| Compound | Space group | Method | Result |
|---|---|---|---|
| AgCdMnCl6 | P-31c | r2SCAN+U | Ag 4d orbital occupancy per atom 9.7; Ag 4d-band center vs. E_F (occupied states) -2.52 eV; Cd 4d orbital occupancy per atom 10; Cd 4d-band center vs. E_F (occupied states) -7.43 eV; Mn 3d orbital occupancy per atom 5.1; Mn 3d-band center vs. E_F (occupied states) -3.62 eV |
| GdLiFr2Br6 | Fm-3m | r2SCAN+rVV10 | Gd 5d orbital occupancy per atom 1.8; Gd 4f orbital occupancy per atom 7.1; VBM-referenced center of mass of the occupied Gd 4f partial DOS -3.65 eV; Br 4p orbital occupancy per atom 5.6; VBM-referenced center of mass of the occupied Br 4p partial DOS -1.13 eV |
| InPtMg6 | R-3m | r2SCAN | Pt 5d orbital occupancy per atom 9.4; Pt 5d-band center vs. E_F (occupied states) -3.38 eV; In 5s orbital occupancy per atom 1.7; In 5s-band center vs. E_F (occupied states) -6.01 eV; In 5p orbital occupancy per atom 3.9; In 5p-band center vs. E_F (occupied states) -2.76 eV |
| Pt6WLi | P4/mmm | r2SCAN | W 5d orbital occupancy per atom 4.8; W 5d-band center vs. E_F (occupied states) -4.13 eV; Pt 5d orbital occupancy per atom 8.9; Pt 5d-band center vs. E_F (occupied states) -3.77 eV |
| In2YLa8 | Immm | r2SCAN | In 5s orbital occupancy per atom 1.2; In 5s-band center vs. E_F (occupied states) -5.41 eV; In 5p orbital occupancy per atom 2.1; In 5p-band center vs. E_F (occupied states) -1.45 eV |
| PuNiBiO6 | P-31c | r2SCAN+U | Bi 6s orbital occupancy per atom 1.8; VBM-referenced center of mass of the occupied Bi 6s partial DOS -8.26 eV; Bi 6p orbital occupancy per atom 1.1; VBM-referenced center of mass of the occupied Bi 6p partial DOS -4.34 eV; Ni 3d orbital occupancy per atom 8.2; VBM-referenced center of mass of the occupied Ni 3d partial DOS -3.04 eV |
| OsFr5O6 | C2/m | r2SCAN | Os 5d orbital occupancy per atom 4.9; VBM-referenced center of mass of the occupied Os 5d partial DOS -5.95 eV; O 2p orbital occupancy per atom 5.0; VBM-referenced center of mass of the occupied O 2p partial DOS -3.29 eV |
| CoCaNaF6 | C2 | r2SCAN+U | Co 3d orbital occupancy per atom 6.6; VBM-referenced center of mass of the occupied Co 3d partial DOS -4.29 eV; F 2p orbital occupancy per atom 5.7; VBM-referenced center of mass of the occupied F 2p partial DOS -2.00 eV |
| GaNbTaC | P-6m2 | r2SCAN | Ga 4p orbital occupancy per atom 2.2; Ga 4p-band center vs. E_F (occupied states) -3.28 eV; C 2p orbital occupancy per atom 3.2; C 2p-band center vs. E_F (occupied states) -5.08 eV |
| Sn3AgMg4Ba2 | P-4m2 | r2SCAN | Sn 5p orbital occupancy per atom 4.3; Sn 5p-band center vs. E_F (occupied states) -1.88 eV |
| Rh2Zr6Hf | C2/m | r2SCAN | Hf 5d orbital occupancy per atom 2.9; Hf 5d-band center vs. E_F (occupied states) -2.18 eV; Zr 4d orbital occupancy per atom 3.1; Zr 4d-band center vs. E_F (occupied states) -1.72 eV; Rh 4d orbital occupancy per atom 8.3; Rh 4d-band center vs. E_F (occupied states) -3.12 eV |
| NpCoF6 | R-3m | r2SCAN+U | F 2p orbital occupancy per atom 5.5; VBM-referenced center of mass of the occupied F 2p partial DOS -3.83 eV |
| HfCuAu4 | C2/m | r2SCAN | Hf 5d orbital occupancy per atom 3.2; Hf 5d-band center vs. E_F (occupied states) -3.11 eV; Cu 3d orbital occupancy per atom 9.8; Cu 3d-band center vs. E_F (occupied states) -2.25 eV; Au 5d orbital occupancy per atom 9.6; Au 5d-band center vs. E_F (occupied states) -4.86 eV |
| La3CuO2Se3 | Pnma | r2SCAN | La 5d orbital occupancy per atom 1.3; VBM-referenced center of mass of the occupied La 5d partial DOS -3.51 eV; La 4f orbital occupancy per atom 0.2; VBM-referenced center of mass of the occupied La 4f partial DOS -2.69 eV; Cu 3d orbital occupancy per atom 9.7; VBM-referenced center of mass of the occupied Cu 3d partial DOS -2.02 eV |
| InPt12Hf3 | P4/mmm | r2SCAN | Hf 5d orbital occupancy per atom 2.9; Hf 5d-band center vs. E_F (occupied states) -3.96 eV; Pt 5d orbital occupancy per atom 9.0; Pt 5d-band center vs. E_F (occupied states) -3.59 eV; In 5s orbital occupancy per atom 1.2; In 5s-band center vs. E_F (occupied states) -6.31 eV |
| Ga7Ag5Y | Imm2 | r2SCAN | Y 4d orbital occupancy per atom 2.2; Y 4d-band center vs. E_F (occupied states) -2.28 eV; Ag 4d orbital occupancy per atom 9.7; Ag 4d-band center vs. E_F (occupied states) -5.63 eV; Ga 4s orbital occupancy per atom 1.2; Ga 4s-band center vs. E_F (occupied states) -6.35 eV |
| BaPtAgIn | R3m | r2SCAN | In 5s orbital occupancy per atom 1.4; In 5s-band center vs. E_F (occupied states) -6.01 eV; In 5p orbital occupancy per atom 2.5; In 5p-band center vs. E_F (occupied states) -2.75 eV |
| MgNi2O3(O2) | Cmcm | r2SCAN+U | Ni 3d orbital occupancy per atom 8.1; Ni 3d-band center vs. E_F (occupied states) -3.83 eV; O 2p orbital occupancy per atom 4.8; O 2p-band center vs. E_F (occupied states) -4.18 eV |
| Ga3NiTa2 | P63/mmc | r2SCAN | Ta 5d orbital occupancy per atom 4.1; Ta 5d-band center vs. E_F (occupied states) -2.19 eV; Ni 3d orbital occupancy per atom 8.8; Ni 3d-band center vs. E_F (occupied states) -2.19 eV; Ga 4s orbital occupancy per atom 0.9; Ga 4s-band center vs. E_F (occupied states) -7.95 eV |
| RuVSrAs2 | I-4m2 | r2SCAN | V 3d orbital occupancy per atom 3.9; V 3d-band center vs. E_F (occupied states) -1.91 eV; Ru 4d orbital occupancy per atom 7.5; Ru 4d-band center vs. E_F (occupied states) -2.61 eV; As 4s orbital occupancy per atom 1.7; As 4s-band center vs. E_F (occupied states) -11.66 eV |
| GaNbO4 | I41md | r2SCAN | Ga 4s orbital occupancy per atom 0.5; VBM-referenced center of mass of the occupied Ga 4s partial DOS -6.22 eV; Ga 4p orbital occupancy per atom 0.7; VBM-referenced center of mass of the occupied Ga 4p partial DOS -4.17 eV; Nb 4d orbital occupancy per atom 2.4; VBM-referenced center of mass of the occupied Nb 4d partial DOS -4.04 eV |
| C6H6N2OS2 | P21 | r2SCAN+rVV10 | C 2p orbital occupancy per atom 2.8; VBM-referenced center of mass of the occupied C 2p partial DOS -4.96 eV; H 1s orbital occupancy per atom 0.6; VBM-referenced center of mass of the occupied H 1s partial DOS -6.37 eV; O 2p orbital occupancy per atom 4.7; VBM-referenced center of mass of the occupied O 2p partial DOS -4.25 eV |
| W3HfTl2O12 | R-3m | r2SCAN | W 5d orbital occupancy per atom 3.0; VBM-referenced center of mass of the occupied W 5d partial DOS -4.13 eV; O 2p orbital occupancy per atom 4.9; VBM-referenced center of mass of the occupied O 2p partial DOS -2.22 eV |
| thiourea (CH4N2S) | Pnma | r2SCAN+rVV10 | S 3p orbital occupancy per atom 4.5; VBM-referenced center of mass of the occupied S 3p partial DOS -1.54 eV |
| Ba2Cu2ZrSe5 | C2/m | r2SCAN+rVV10 | Ba 5p orbital occupancy per atom 6.0; VBM-referenced center of mass of the occupied Ba 5p partial DOS -13.24 eV; Cu 3d orbital occupancy per atom 9.7; VBM-referenced center of mass of the occupied Cu 3d partial DOS -2.34 eV; Zr 4d orbital occupancy per atom 2.7; Se 4p orbital occupancy per atom 5.0 |
| CaAu3Al7 | R-3c | r2SCAN | Au 5d orbital occupancy per atom 9.5; Au 5d-band center vs. E_F (occupied states) -5.98 eV; Al 3p orbital occupancy per atom 2.3; Al 3p-band center vs. E_F (occupied states) -3.68 eV |
| Ce3RhPt2InPb2 | Amm2 | r2SCAN | Ce 5d orbital occupancy per atom 2.1; Ce 5d-band center vs. E_F (occupied states) -2.54 eV; Ce 4f orbital occupancy per atom 1.2; Ce 4f-band center vs. E_F (occupied states) -0.27 eV; Rh 4d orbital occupancy per atom 8.4; Rh 4d-band center vs. E_F (occupied states) -2.18 eV |
| Au2PdNiBa8 | P2/m | r2SCAN | Ba 5p orbital occupancy per atom 6.0; Ba 5p-band center vs. E_F (occupied states) -14.47 eV; Ni 3d orbital occupancy per atom 9.2; Ni 3d-band center vs. E_F (occupied states) -1.44 eV; Pd 4d orbital occupancy per atom 9.7; Pd 4d-band center vs. E_F (occupied states) -2.96 eV |
| La5Bi3 | P63/mcm | r2SCAN+rVV10 | La 5d orbital occupancy per atom 2.2; La 5d-band center vs. E_F (occupied states) -1.60 eV; La 4f orbital occupancy per atom 0.1; La 4f-band center vs. E_F (occupied states) -1.53 eV; Bi 6s orbital occupancy per atom 1.6; Bi 6s-band center vs. E_F (occupied states) -10.90 eV |
| SrPt5Sb2 | Immm | r2SCAN | Pt 5d orbital occupancy per atom 9.1; Pt 5d-band center vs. E_F (occupied states) -3.27 eV; Sb 5s orbital occupancy per atom 1.6; Sb 5s-band center vs. E_F (occupied states) -10.54 eV; Sb 5p orbital occupancy per atom 3.4; Sb 5p-band center vs. E_F (occupied states) -4.65 eV |
| Na2CuAlP2 | Ibam | r2SCAN | Cu 3d orbital occupancy per atom 9.8; VBM-referenced center of mass of the occupied Cu 3d partial DOS -2.63 eV; Al 3p orbital occupancy per atom 2.0; P 3p orbital occupancy per atom 4.4; VBM-referenced center of mass of the occupied P 3p partial DOS -3.02 eV |
| CuMn7P12O48 | P1 | r2SCAN+U | O 2p orbital occupancy per atom 4.9; O 2p-band center vs. E_F (occupied states) -2.98 eV |